Calculations on the reaction HCHO* → CH2* + O* on Ru(0001) precovered with 1.9 (MeCp) per nm² (1.59 nm² cell) with r2SCAN+rVV10//rev-vdW-DF2 (remark: the same calculation in rev-vdW-DF2 missed its lab check on clean surfaces' barriers; any barrier to entering the layer is left out) yield an energy of the transition state relative to the gas-phase reactant of -0.75 eV.

With r2SCAN+rVV10//rev-vdW-DF2, we obtain for the reaction HCHO* → HCO* + H* on Mo(110) precovered with 2.3 (Cp) per nm² (1.75 nm² cell) (remark: the same calculation in rev-vdW-DF2 missed its lab check on clean surfaces' barriers; any barrier to entering the layer is left out) an energy of the transition state relative to the gas-phase reactant of -2.24 eV.

Calculations on acac ligand detachment from Rh(acac)3* to give Rh(acac)2* + acac* on Rh(211) with O preadsorbed at 5.6 × 10¹⁴ atoms/cm² (1.78 nm² cell, acac: acetylacetonate) with optB88-vdW//rev-vdW-DF2 (remark: the same calculation in rev-vdW-DF2 missed its lab check on clean surfaces' barriers; any barrier to entering the layer is left out; DFT didn't follow the whole path) yield an energy of the transition state relative to the gas-phase reactant of -0.78 eV.